Computed values

Within PBEsol, a selenium dopant on a phosphorus site in LaFe<sub>2</sub>PN (space group Cmcm) (1 in 6) (remark: doubtful) is found to have a lattice parameter a of 3.747 Å, a unit-cell parameter b of 10.56 Å, a c lattice constant of 6.751 Å, an average of the 6 shortest interatomic distances from the doping site of 2.435 Å and a relative change in mean atomic volume of 2.148 %.
Within r²SCAN+rVV10, a sulfur dopant on a phosphorus site in ordered AlP<sub>0.2</sub>Sb<sub>0.8</sub> (space group Cm) (1 in 5) is found to have a substitution energy E<sub>sub</sub> of 0.25 eV.
an ordered La<sub>2</sub>S<sub>0.5</sub>Se<sub>2.5</sub>(100) slab (space group Immm) (8.6 Å film) was studied in PBEsol, where its γ<sub>surf</sub> equals 0.74 J/m².
Within PBEsol, the (001) surface of YAlO3 (space group Pnma) (5.2 Å film) is found to have an ionization energy of 5.65 eV.
Within HSE06, a (100) film of Mn2ZrGe2 (about 8 Å thick (on the ordered crystal's own axes), with Fe for the outermost Mn) is found to have a magnetization M of 1.01 Bohr magnetons per atom.
Within r2SCAN, InAl<sub>5</sub>As<sub>6</sub> (space group Pm) is found to have a calculated density of 4.082 g/cc, a mean NN distance of 2.464 Å, a lattice parameter a of 7.035 Å, a unit-cell parameter b of 4.063 Å, a c lattice constant of 9.950 Å and a β (conventional cell) of 90.01 deg.
an AuAgBiSe<sub>3</sub>(010) slab (space group P2<sub>1</sub>/m) (6.1 Å film) was studied in PBEsol, where its work function Φ equals 4.79 eV.
Within WC, a tantalum dopant on a hafnium site in HfGe<sub>2</sub> (space group P3<sub>2</sub>12) (1 in 9) is found to have an electronic density of states near the Fermi level (within about 0.4 eV) of 0.344 states/eV per atom.